Q: What does B3LYP-D4/C-PCM give for the second transition state in the aqueous cleavage of the Si-C bond of Si(OH)3-CH2SiH3 (a cluster model of SiC or SiCO) by H3PO4 (3 further explicit waters, etchant at 1 mol/L, dissociative path; at this point: Si-C breaks and H transfer)?
A: The r(Si–C_leaving) is 2.887 angstrom and the imag. freq. (abs. value) is 637 1/cm.

Task: estimate the ωB97X-D3(BJ) result for the first-order saddle point along the gas-phase silylation pathway from SiH(CH₃)₃ + SiH₄ to CH₃SiH(CH₃)SiH₃ + CH₄ (singlet pathway).
Answer: distance between the Si and C atoms of the bond being broken 2.19 angstrom, Si-C Mayer bond order (breaking bond) 0.54, distance between the H and Si atoms of the bond being broken 2.04 angstrom, H-Si Mayer bond order (breaking bond) 0.31, d(Si–Si) of the forming bond 2.78 angstrom and Mayer bond index of the incipient Si–Si bond 0.41

Q: What does ωB97X-D3(BJ) give for gaseous Si(tBu)Cl2 (name: (tert-butyl)dichlorosilicon)?
A: The Si–C distance (center to ligand) is 1.900 angstrom, the Si–Cl distance (center to ligand) is 2.060 angstrom, the θ_C-Si-Cl is 110 deg and the θ(Cl–Si–Cl) is 108 deg.

Task: estimate the ωB97X-D3(BJ) result for the product complex of the gas-phase reaction RuCp2 + SiCl(OSiH3)3 → RuCpCl + Si(OSiH3)3(cyclo[CHCHCHCHCH]) (singlet; second reactant: a molecular model of a chloride; surface modeled: silica).
Answer: Si-C bond distance (bond that forms during the reaction) 1.87 angstrom and Si-C Mayer bond order (bond formed by the reaction) 0.99

Q: What does ωB97X-D3(BJ) give for gaseous Si(CH2tBu)Cl3⁻ (doublet, anion of: trichloro(neopentyl)silane)?
A: The Si–C distance (center to ligand) is 1.901 angstrom, the shortest central atom–ligand distance d(Si–Cl) is 2.124 angstrom, the longest Si(center)–Cl(ligand) distance is 2.284 angstrom, the minimum C-Si-Cl angle is 99 deg, the maximum bond angle θ(C-Si-Cl) is 101 deg and the smallest Cl–Si–Cl bond angle is 95 deg.

Task: estimate the B3LYP-D4/C-PCM result for the intermediate in the aqueous cleavage of the Si-C bond of Si(OH)F2-CH2SiH3 (a cluster model of SiC or SiCO) by OH⁻ (3 further explicit waters, etchant at 1 mol/L, associative path; at this point: adduct).
Answer: r(Si–C_leaving) 1.876 angstrom

Task: estimate the B3LYP-D4/C-PCM result for the first saddle point along the Si–C bond-breaking path for Si(NH₂)₃-CH₂SiH₃ (SiCN cluster model) + F⁻ in water (3 further explicit waters, etchant at 1 mol/L, associative path; at this point: Si-F forms).
Answer: r(Si–C_leaving) 1.906 angstrom, imag. freq. (abs. value) 146 1/cm, incipient Si–F bond length 2.293 angstrom and entering group–reaction centre–leaving group angle 179 deg

Task: estimate the B3LYP-D4/C-PCM result for the intermediate in the aqueous cleavage of the Si-C bond of Si(OH)3-CH2SiH3 (a cluster model of SiC or SiCO) by OH⁻ with N(CH3)4⁺ (3 further explicit waters, etchant at 1 mol/L, its parts already together, associative path; at this point: adduct).
Answer: r(Si–C_leaving) 1.895 angstrom

Q: What does B3LYP-D4/C-PCM give for the second transition state in the aqueous cleavage of the Si-C bond of Si(OH)3-CH3 (a cluster model of a low-k organosilicate) by H3PO4 (3 further explicit waters, etchant at 1 mol/L, dissociative path; at this point: Si-O forms and 4 H transfers)?
A: The r(Si–C_leaving) is 3.915 angstrom, the imag. freq. (abs. value) is 57 1/cm, the incipient Si–O bond length is 3.063 angstrom and the entering group–reaction centre–leaving group angle is 88 deg.

Task: estimate the ωB97X-D3(BJ) result for the transition state of the gas-phase reaction HfCpCl3 + Si(CH3)(OSiH3)3 → Hf(CH3)Cl3 + Si(OSiH3)3(cyclo[CHCHCHCHCH]) (singlet path; second reactant: a molecular model of a methyl; surface modeled: a low-k organosilicate) (remark: another of the model's groups binds in the highest saddle, which may lie too low).
Answer: d(Si–C) of the forming bond 2.47 angstrom and Mayer bond order of the forming Si-C bond 0.34

Task: estimate the ωB97X-D3(BJ) result for a ligand-transfer intermediate in the gas-phase reaction Pt(CH₂CHCH₂)₂ + SiH₂Cl₂ → Pt(CH₂CHCH₂)Cl + SiH₂ClCH₂CHCH₂ (spin singlet, Pt-C retained and Pt-Cl formed, other reacting bonds absent).
Answer: Si-C bond distance (bond that forms during the reaction) 2.94 angstrom and Si-C Mayer bond order (bond formed by the reaction) 0.15

Task: estimate the B3LYP-D4/C-PCM result for the transition state in the aqueous cleavage of the Si-C bond of Si(OH)3-C(SiH3)3 (a cluster model of SiC or SiCO) by water (3 further explicit waters, in pure water, direct path with no adduct; at this point: Si-O forms, Si-C breaks and 4 H transfers).
Answer: r(Si–C_leaving) 2.792 angstrom, imag. freq. (abs. value) 113 1/cm, incipient Si–O bond length 1.692 angstrom and entering group–reaction centre–leaving group angle 177 deg